DFT results

PBEsol on r2SCAN geometries gives Ag on Zr's site in amorphous ZrB2 (mean over sites) (remark: not checked against measurements; a learned potential made the glass; some hops end in hardly any well; sites were chosen for an easy hop of the host's atom) a vacancy exchange barrier with a neighboring Zr vacancy of 0.44 eV.